(010)-oriented orthorhombic Li2TaNbO6 surface [Amm2], 9.8 Å thick film
functional: HSE06@PBE
IP: 8.77 eV

BiSbSeTe2, Vac_{Sb}⁰ defect in a sheet, 35 atoms per supercell
functional: PBE+D3(BJ)
electron work function: 5.24 eV

Mo4STe7 [P3m1], neutral Te vacancy (site 3 of 7), 36-atom cell
functional: rev-vdW-DF2
remark: doubtful
total magnetization of the cell: 0.118 μB
maximum site-projected spin moment: 0.044 μB

tetragonal ordered Cd0.25Hg0.75Se [P-42m], Vac_{Cd}⁰ defect, -0.5% biaxial (001) strain, 32-atom supercell, elemental reference states
functional: r²SCAN
remark: doubtful: it includes the strain energy of another functional's geometry
E_form: 2.84 eV

tetragonal Ta2VC3 [I4/mmm]
functional: MACE-MPA-0 (machine-learned potential)
second-order elastic constant C44: 164.1 GPa

rhombohedral SbAsI6 [R3], two-dimensional structure, layer count 2
functional: PBE0@PBE
calculated lowest direct bandgap: 3.456 eV

rhombohedral In4AlGa3O12 [R3]
functional: GGA-PBE
mass density: 6.431 g/cc
mean nearest-neighbour (NN) spacing: 2.024 Å
lattice parameter a: 5.317 Å
lattice constant c: 28.07 Å
Al–neighbour distance averaged over the 6 closest atoms: 1.975 Å
Ga–neighbour distance averaged over the 6 closest atoms: 2.054 Å

rhombohedral Ru4Cu3Ag [R-3m]
functional: PET-OMAD-S (machine-learned potential)
second-order elastic constant C44: 80.90 GPa
highest Γ-point phonon frequency of the simulation cell: 269.8 cm-1
energy of mixing ΔE_mix (reference states: RuCu and RuAg, both in space group R-3m): 24.02 meV/atom
Poisson's ratio ν_H in the Hill approximation: 0.349
polycrystalline longitudinal sound velocity: 5.453 km/s
transverse acoustic velocity v_T in polycrystalline form: 2.624 km/s

(11-20)-oriented rhombohedral ordered AlP0.5As0.5 surface [R-3m], 16.4 Å thick film
functional: GGA-PBE
electron work function: 4.67 eV

In2PAs [P3m1], Ge substituting for In (next to 1 As and 3 P), 5.56% Ge
functional: GGA-PBEsol
remark: doubtful
total magnetization of the cell: 0.209 μB
maximum site-projected spin moment: 0.024 μB

rhombohedral In2AlGaO6 [R3]
functional: revPBE+D3(BJ)
electron band mass: 0.23 m0

MoWS2Se2, two-dimensional structure
functional: HSE06@PBE
remark: doubtful
IP: 6.03 eV

hexagonal SrCuSb [P6_3/mmc], Ge_{Sb} defect, 1 out of 8
functional: r²SCAN
lattice parameter a: 4.468 Å
lattice constant c: 8.971 Å
mean distance between the dopant and its 3 nearest neighbours: 2.438 Å
atomic volume change ΔΩ/Ω_0: -1.206 %

(010)-oriented orthorhombic HfTaNbC3 surface [Imm2], 11.2 Å thick film
functional: r²SCAN
calculated bandgap: 0.00 eV

trigonal Pd2HgTe3 [P-3m1]
functional: PET-OMat-S (machine-learned potential)
V/N: 25.6 Å³ per atom

trigonal LiSbTe2 [P-3m1]
functional: PET-OMAD-S (machine-learned potential)
ΔH_f: -0.43 eV per atom

trigonal Mo2SSeTe2 [P3m1], S_{Se}⁰ defect, 24-atom cell, μ_i = μ_i(pure element)
functional: PET-OMat-S (machine-learned potential)
remark: doubtful: it includes the strain energy of another functional's geometry
E_form: -0.31 eV

hexagonal MoSiC2 [P6_3mc], Vac_{Si}⁰ defect, 32 atoms per supercell
functional: GGA-PBEsol
mean radial displacement of the defect's first coordination shell (positive outward): 0.211 Å
displacement d_max of the most displaced host atom: 0.328 Å

ordered In0.5Ga0.5Se, two-dimensional structure
functional: GGA-PBE
remark: doubtful
IP: 5.65 eV

alpha-quartz SiO2 [P3121], (0001) surface, 5.5 Å film
functional: HSE03
E_vac − E_CBM: 4.61 eV
experiment: SiO2 (amorphous): electron affinity = 0.9 eV (300 K, approximate)

ZrSnS2Se2 [Pm], sheet, 2 layers
functional: PBE+D3(BJ)
cleaving energy: 0.37 J m-2

rhombohedral SnZnTe2 [R3m]
functional: MACE-MPA-0+D3(BJ) (machine-learned potential)
V/N: 31.6 Å³ per atom

orthorhombic Y2CN3Br [Cmmm], O_{N} defect (next to 4 Y), 1 out of 12
functional: GGA-PBEsol
remark: doubtful: it includes the strain energy of another functional's geometry
ΔE_sub: -2.37 eV

rhombohedral KRbSn2O3 [R-3m]
functional: HSE06@PBE
calculated bandgap: 1.55 eV